PBEsol gives CsBa (No. 12) (+1% uniaxial strain along [010]) a mean atomic volume of 77 Å3/atom.